Computed values

compound & symmetry & method & result & expt. \\
\hline
Ga3Te2S & C2/m, monoclinic & r2SCAN+D3(BJ) & crystallographic density D_x 4.875 g/cm3; avg. NN distance r_NN 2.464 Å; a-axis length 17.67 Å; lattice parameter b 3.927 Å; length of lattice vector c 10.16 Å; lattice parameter β (conventional cell) 106.4 ° & - \\
H4MgZnO4 & C2/m, monoclinic & PBE+D3(BJ) & crystallographic density D_x 3.249 g/cm3; avg. NN distance r_NN 1.197 Å; a-axis length 10.69 Å; lattice parameter b 3.185 Å; length of lattice vector c 5.520 Å; lattice parameter β (conventional cell) 120.9 ° & - \\
ordered Ta0.25Nb0.75P & C2, monoclinic & DFT (PBE) & crystallographic density D_x 7.586 g/cm3; avg. NN distance r_NN 2.538 Å; a-axis length 4.730 Å; lattice parameter b 11.41 Å; length of lattice vector c 4.732 Å; lattice parameter β (conventional cell) 90.11 ° & - \\
BaSr2Ca3Hg4 & Pm & DFT (PBEsol) & crystallographic density D_x 6.178 g/cm3; avg. NN distance r_NN 3.263 Å; a-axis length 8.644 Å; lattice parameter b 4.395 Å; length of lattice vector c 8.740 Å; lattice parameter β (conventional cell) 90.25 ° & - \\
SrPbHfTiO6 & Pmm2, orthorhombic & DFT (PBEsol) & crystallographic density D_x 7.835 g/cm3; avg. NN distance r_NN 2.061 Å; a-axis length 5.618 Å; lattice parameter b 5.640 Å; length of lattice vector c 4.128 Å; average nearest-neighbor distance around Pb (CN = 8) 2.705 Å & - \\
CsNaPdI2Br4 & I-4m2, tetragonal & DFT (r2SCAN) & crystallographic density D_x 4.427 g/cm3; avg. NN distance r_NN 2.836 Å; a-axis length 8.400 Å; length of lattice vector c 8.885 Å; average nearest-neighbor distance around Cs (CN = 8) 3.744 Å; average nearest-neighbor distance around Na (CN = 8) 3.744 Å & - \\
CaZnCu4 & P-6m2 & DFT (PBEsol) & crystallographic density D_x 6.647 g/cm3; avg. NN distance r_NN 2.554 Å; a-axis length 5.094 Å; length of lattice vector c 3.997 Å; average nearest-neighbor distance around Cu (CN = 6) 2.490 Å; average nearest-neighbor distance around Zn (CN = 6) 2.489 Å & - \\
CdMg2Zn2O5 & Cm, monoclinic & DFT (PBE) & crystallographic density D_x 4.727 g/cm3; avg. NN distance r_NN 2.011 Å; a-axis length 11.06 Å; lattice parameter b 3.325 Å; length of lattice vector c 8.176 Å; lattice parameter β (conventional cell) 119.7 ° & - \\
BaSrAl4Ga4 & C2/m & DFT (PBE) & crystallographic density D_x 4.537 g/cm3; avg. NN distance r_NN 2.802 Å; a-axis length 12.10 Å; lattice parameter b 4.462 Å; length of lattice vector c 8.918 Å; lattice parameter β (conventional cell) 111.6 ° & - \\
LiNbO3-type LiTaO3 & - & DFT (r2SCAN) & crystallographic density D_x 7.439 g/cm3; avg. NN distance r_NN 1.940 Å; a-axis length 5.139 Å; average nearest-neighbor distance around Ta (CN = 6) 1.994 Å & density = 7.45 g/cm³ (3m, single crystal), a = 5.154, c = 13.781 Å (single crystal, 298 K, congruent composition) \\
InGaBAl3N6 & Cm, monoclinic & DFT (PBE) & crystallographic density D_x 4.617 g/cm3; avg. NN distance r_NN 1.815 Å; a-axis length 16.26 Å; lattice parameter b 3.126 Å; length of lattice vector c 5.098 Å; lattice parameter β (conventional cell) 90.34 ° & - \\
AlInGa2As4 & P-42m & DFT (r2SCAN) & crystallographic density D_x 4.997 g/cm3; avg. NN distance r_NN 2.487 Å; a-axis length 5.774 Å; length of lattice vector c 5.790 Å; average nearest-neighbor distance around Ga (CN = 4) 2.473 Å; average nearest-neighbor distance around Al (CN = 4) 2.469 Å & - \\
GeC3 & P-4m2, tetragonal & DFT (PBEsol) & crystallographic density D_x 5.267 g/cm3; avg. NN distance r_NN 1.717 Å; average nearest-neighbor distance around C (CN = 4) 1.738 Å; average nearest-neighbor distance around Ge (CN = 4) 1.912 Å & - \\
Ti4FeCo3 & Im-3m, cubic & DFT (PBE) & crystallographic density D_x 6.663 g/cm3; avg. NN distance r_NN 2.579 Å; a-axis length 5.957 Å; average nearest-neighbor distance around Fe (CN = 8) 2.579 Å; average nearest-neighbor distance around Co (CN = 8) 2.579 Å & - \\
SbI3Cl5F3 & P1, triclinic & PBE+D3(BJ) & crystallographic density D_x 3.404 g/cm3; avg. NN distance r_NN 2.247 Å; a-axis length 6.926 Å; length of lattice vector c 7.619 Å; average distance between each Cl atom and its closest neighbour 2.362 Å; average distance between each F atom and its closest neighbour 1.997 Å & - \\
In4AsSbP2 & Amm2 & DFT (PBE) & crystallographic density D_x 5.027 g/cm3; avg. NN distance r_NN 2.642 Å; a-axis length 4.368 Å; lattice parameter b 8.760 Å; length of lattice vector c 12.39 Å; average nearest-neighbor distance around Sb (CN = 4) 2.795 Å & - \\
Mg2CdSnZn4O8 & P1, triclinic & DFT (PBEsol) & crystallographic density D_x 5.349 g/cm3; avg. NN distance r_NN 2.003 Å; a-axis length 5.821 Å; lattice parameter b 6.575 Å; length of lattice vector c 6.580 Å; average nearest-neighbor distance around Cd (CN = 4) 2.204 Å & - \\
W3Pd2GeSi3 & Fmm2, orthorhombic & DFT (PBE) & crystallographic density D_x 11.28 g/cm3; avg. NN distance r_NN 2.588 Å; a-axis length 4.511 Å; lattice parameter b 14.67 Å; length of lattice vector c 8.198 Å; average nearest-neighbor distance around Ge (CN = 10) 2.661 Å & - \\
ordered Mg0.5Zn0.5F2 & I41md, tetragonal & DFT (PBEsol) & crystallographic density D_x 4.064 g/cm3; avg. NN distance r_NN 2.000 Å; a-axis length 6.610 Å; length of lattice vector c 6.197 Å; average nearest-neighbor distance around Zn (CN = 6) 2.037 Å; average nearest-neighbor distance around Mg (CN = 6) 1.997 Å & - \\
Zn4TeSSe2 & Pm, monoclinic & DFT (PBEsol) & crystallographic density D_x 5.248 g/cm3; avg. NN distance r_NN 2.403 Å; a-axis length 6.581 Å; lattice parameter b 4.010 Å; length of lattice vector c 6.943 Å; lattice parameter β (conventional cell) 90.00 ° & - \\
AlInO3 & R3c, rhombohedral & DFT (PBEsol) & crystallographic density D_x 6.187 g/cm3; avg. NN distance r_NN 1.934 Å; a-axis length 5.147 Å; length of lattice vector c 13.32 Å; average nearest-neighbor distance around Al (CN = 6) 1.936 Å & - \\
Hg3SI & Pm-3m & DFT (PBE) & crystallographic density D_x 8.008 g/cm3; avg. NN distance r_NN 2.925 Å; a-axis length 5.403 Å; average nearest-neighbor distance around Hg (CN = 2) 2.702 Å & - \\
W2P3N & Cm, monoclinic & DFT (PBEsol) & crystallographic density D_x 9.188 g/cm3; avg. NN distance r_NN 2.033 Å; a-axis length 11.00 Å; lattice parameter b 3.199 Å; length of lattice vector c 5.642 Å; lattice parameter β (conventional cell) 120.2 ° & - \\
ordered Al0.75In0.25 & Pm-3m, cubic & DFT (PBEsol) & crystallographic density D_x 4.378 g/cm3; avg. NN distance r_NN 2.972 Å; a-axis length 4.203 Å; average nearest-neighbor distance around Al (CN = 12) 2.972 Å; average nearest-neighbor distance around In (CN = 12) 2.972 Å & - \\